{"formula": "Cd5ZnS5Se", "sg": "P3m1", "xc": "LAK", "mean electron mass [m_e]": 0.18}
{"formula": "HfTiO4 (hafnium titanate)", "sg": "Pmmm", "case": "(001) plane strained biaxially by +2%", "xc": "r²SCAN", "remark": "doubtful", "energy relative to the unstrained cell [meV/atom]": 16.04}
{"formula": "HfZrS4", "sg": "P-4m2", "xc": "WC", "hole mass (harmonic mean over directions) [m_e]": 0.371}
{"formula": "GaAl3P4", "sg": "Cc", "xc": "SevenNet-l3i5 (machine-learned potential)", "volume [Å³/atom]": 20.8}
{"formula": "Ta2CrSi6", "sg": "C222", "xc": "GGA-PBE", "energy of formation [eV/atom]": -0.37}
{"formula": "HfZrTi2O8", "sg": "C222", "xc": "GGA-PBE", "remark": "doubtful", "mean electron mass [m_e]": 0.75}
{"formula": "hexagonal palladium silicide", "case": "[1-100] axis strained uniaxially by -1.2%", "experiment": "unstrained Pd2Si (Fe2P type (C22), P-62m): a = 6.528, c = 3.437 Å (Si-rich limit); unstrained Pd2Si (hexagonal, large cell, P-62m): density = 9.46 g/cm³", "xc": "r²SCAN", "lattice constant a [Å]": 6.424, "lattice constant c [Å]": 3.531, "density [g/cm³]": 9.430, "mean distance to the nearest neighbour [Å]": 2.453, "shortest distance from Pd to its first shell of neighbours [Å]": 2.399, "longest distance from Pd to its first shell of neighbours [Å]": 2.859}
{"formula": "Co3O4 (cobalt(II,III) oxide)", "sg": "Fd-3m", "xc": "GGA-PBEsol", "calculated smallest direct gap [eV]": 0.185}